[r2SCAN] Mn2RhAu (Pmmm, orthorhombic): Au-site Vzz = -16.4 ×10²¹ V/m², EFG asymmetry parameter η at the Au site = 0.56, Au NQCC (absolute value) = 217 MHz, highest Au NQR frequency = 114 MHz
[r2SCAN] La5Pd2Au2 (Cmce, orthorhombic): Au-site Vzz = -19.1 ×10²¹ V/m², EFG asymmetry parameter η at the Au site = 0.66
[r2SCAN] BaIr2GaB (I4mm, tetragonal): Ir-site Vzz = 40.4 ×10²¹ V/m², EFG asymmetry parameter η at the Ir site = 0.31
[r²SCAN+U] AuV2O6 (Ibam): Au-site Vzz = 15.3 ×10²¹ V/m², EFG asymmetry parameter η at the Au site = 0.17, Au NQCC (absolute value) = 203 MHz, highest Au NQR frequency = 102 MHz
[r2SCAN] Y2RhPt5 (Pbam, orthorhombic): Rh-site Vzz = -2.70 ×10²¹ V/m²
[r2SCAN] YPt3Cu2 (P6/mmm): Pt-site Vzz = -29.2 ×10²¹ V/m², EFG asymmetry parameter η at the Pt site = 0.33
[r²SCAN+rVV10] IrNb3S8 (C2/m, monoclinic): Ir-site Vzz = -12.0 ×10²¹ V/m², EFG asymmetry parameter η at the Ir site = 0.08, Ir NQCC (absolute value) = 237 MHz, highest Ir NQR frequency = 118 MHz
[r2SCAN] La2PdAuZn4 (Amm2, orthorhombic): Au-site Vzz = 33.5 ×10²¹ V/m², EFG asymmetry parameter η at the Au site = 0.26
[r2SCAN] La2PtAu3Ge4 (P-4m2, tetragonal): Pt-site Vzz = -10.1 ×10²¹ V/m², EFG asymmetry parameter η at the Pt site = 0.00
[r2SCAN] LaAu2Ga3 (P6/mmm, hexagonal): Au-site Vzz = -13.4 ×10²¹ V/m², EFG asymmetry parameter η at the Au site = 0.00
[r2SCAN] La4IrPt (C2/c, monoclinic): Ir-site Vzz = -33.2 ×10²¹ V/m², EFG asymmetry parameter η at the Ir site = 0.62, Ir NQCC (absolute value) = 655 MHz, highest Ir NQR frequency = 348 MHz, Pt-site Vzz = 24.5 ×10²¹ V/m², EFG asymmetry parameter η at the Pt site = 0.81
[r2SCAN] Cu2FeSnS4 (P-42m, tetragonal): Sn-site Vzz = 1.34 ×10²¹ V/m²
[r2SCAN] SrCaCuAu (Amm2): Au-site Vzz = 20.9 ×10²¹ V/m², EFG asymmetry parameter η at the Au site = 0.06, Au NQCC (absolute value) = 276 MHz, highest Au NQR frequency = 138 MHz
[r2SCAN] HfTiAu (P4/nmm, tetragonal): Au-site Vzz = -18.8 ×10²¹ V/m², EFG asymmetry parameter η at the Au site = 0.00, Au NQCC (absolute value) = 249 MHz, highest Au NQR frequency = 124 MHz
[r2SCAN] Hf3Ir2Sn3 (P-62m): Hf-site Vzz = 26.1 ×10²¹ V/m², EFG asymmetry parameter η at the Hf site = 0.20, Hf NQCC (absolute value) = 2123 MHz, highest Hf NQR frequency = 453 MHz, Ir-site Vzz = 12.3 ×10²¹ V/m², EFG asymmetry parameter η at the Ir site = 0.00
[r2SCAN] La3AuIn3Ge2 (P-62m, hexagonal): Au-site Vzz = -4.99 ×10²¹ V/m², EFG asymmetry parameter η at the Au site = 0.00
[r2SCAN] ScNi2Au (P4/mmm, tetragonal): Au-site Vzz = -7.47 ×10²¹ V/m², EFG asymmetry parameter η at the Au site = 0.00, Au NQCC (absolute value) = 98.8 MHz, highest Au NQR frequency = 49.4 MHz
[r2SCAN] Sr3Ir4Sn4 (I-43m, cubic): Ir-site Vzz = -4.49 ×10²¹ V/m², EFG asymmetry parameter η at the Ir site = 0.00
[r2SCAN] TaNb2Au2 (I4/mmm, tetragonal): Au-site Vzz = -8.53 ×10²¹ V/m², EFG asymmetry parameter η at the Au site = 0.00, Au NQCC (absolute value) = 113 MHz, highest Au NQR frequency = 56.4 MHz
[r2SCAN] MoRh6Pt (P4/mmm, tetragonal): Pt-site Vzz = 0.85 ×10²¹ V/m², EFG asymmetry parameter η at the Pt site = 0.00
[r2SCAN] DyPt2Ge2 (I4/mmm): Pt-site Vzz = -1.19 ×10²¹ V/m², EFG asymmetry parameter η at the Pt site = 0.00
[r2SCAN] Y2Pd4Pt2B (I4/mmm, tetragonal): Pt-site Vzz = -15.8 ×10²¹ V/m², EFG asymmetry parameter η at the Pt site = 0.00
[r2SCAN] K3Na2IrO6 (C2/m): Ir-site Vzz = 5.83 ×10²¹ V/m², EFG asymmetry parameter η at the Ir site = 0.76
[r²SCAN+U] Cs2HgPuBr6 (Pmmn, orthorhombic): Hg-site Vzz = 3.07 ×10²¹ V/m², EFG asymmetry parameter η at the Hg site = 0.59
[r2SCAN] Zr6Ir2N (P21/c, monoclinic): Ir-site Vzz = 27.9 ×10²¹ V/m², EFG asymmetry parameter η at the Ir site = 0.38, Ir NQCC (absolute value) = 550 MHz, highest Ir NQR frequency = 282 MHz
[r2SCAN] Ca2RuIrO6 (C2/m, monoclinic): Ir-site Vzz = -18.7 ×10²¹ V/m², EFG asymmetry parameter η at the Ir site = 0.64, Ir NQCC (absolute value) = 369 MHz, highest Ir NQR frequency = 196 MHz
[r2SCAN] YSc2Cu (Cmcm, orthorhombic): Y-site Vzz = -5.81 ×10²¹ V/m², EFG asymmetry parameter η at the Y site = 0.16, Sc-site Vzz = 1.68 ×10²¹ V/m², EFG asymmetry parameter η at the Sc site = 0.05, Sc NQCC (absolute value) = 8.95 MHz, highest Sc NQR frequency = 1.92 MHz
[r2SCAN] TaPt3Al2 (P4/mmm, tetragonal): Ta-site Vzz = 5.93 ×10²¹ V/m², Ta NQCC (absolute value) = 455 MHz, highest Ta NQR frequency = 97.4 MHz
[r2SCAN] Sr2AgAu (P21/m, monoclinic): Au-site Vzz = 12.7 ×10²¹ V/m², EFG asymmetry parameter η at the Au site = 0.49, Au NQCC (absolute value) = 168 MHz, highest Au NQR frequency = 87.4 MHz
[r2SCAN] TiNb2Ir (P42/mmc, tetragonal): Ir-site Vzz = -6.68 ×10²¹ V/m², EFG asymmetry parameter η at the Ir site = 0.39, Ir NQCC (absolute value) = 132 MHz, highest Ir NQR frequency = 67.5 MHz
[r2SCAN] YMg3Ir (P21/m, monoclinic): Ir-site Vzz = 26.6 ×10²¹ V/m², EFG asymmetry parameter η at the Ir site = 0.40, Ir NQCC (absolute value) = 524 MHz, highest Ir NQR frequency = 269 MHz
[r2SCAN] Sr2Pt4AuSb3 (P-4m2, tetragonal): Au-site Vzz = 9.38 ×10²¹ V/m², EFG asymmetry parameter η at the Au site = 0.00